Calculated properties

PBEsol, fully quasi-harmonic gives CdRh (Pm-3m) an average linear CTE at 300 K from full quasi-harmonic PBEsol calculations of 13.1 10⁻⁶/K.

PBEsol, fully quasi-harmonic gives SrSO4 (P6222) an average linear CTE at 300 K from full quasi-harmonic PBEsol calculations of 8.8 10⁻⁶/K.

DFT-PBEsol predicts that AlCuNa2P2 (Ibam) has an average linear CTE at 300 K from full quasi-harmonic PBEsol calculations of 24.7 10⁻⁶/K and a magnitude ratio of negative to positive mode contributions to the CTE at 300 K (PBEsol) of 0.0 %.

DFT-PBEsol gives SnGaPd4Ba2 (Pmm2) an average linear CTE at 300 K from full quasi-harmonic PBEsol calculations of 13.5 10⁻⁶/K and a magnitude ratio of negative to positive mode contributions to the CTE at 300 K (PBEsol) of 1 %.

DFT-PBEsol predicts that Zn3CaNa2As4 (Imm2) has an average linear CTE at 300 K from full quasi-harmonic PBEsol calculations of 26.2 10⁻⁶/K and a magnitude ratio of negative to positive mode contributions to the CTE at 300 K (PBEsol) of 0.0 %.

DFT-PBEsol predicts that A-site-ordered perovskite Mn4Cu3LaO12 has an average linear CTE at 300 K from full quasi-harmonic PBEsol calculations of 10.0 10⁻⁶/K and a magnitude ratio of negative to positive mode contributions to the CTE at 300 K (PBEsol) of 0.0 %.

DFT-PBEsol predicts that Rh4Zr4Si7 (I4/mmm) has an average linear CTE at 300 K from full quasi-harmonic PBEsol calculations of 8.1 10⁻⁶/K and a proportion of the positive thermal expansion contribution cancelled by negative-Grüneisen phonons at 300 K in PBEsol of 2 %.